Simulation summary

Ca3Au7Si4 [C2/m] by r²SCAN → d_NN(Au–Si) 2.48 Å, d_NN(Ca–Si) 3.07 Å
sigma-phase V2Co by r²SCAN → smallest vanadium–vanadium separation d_min 2.27 Å, smallest cobalt–cobalt separation d_min 2.36 Å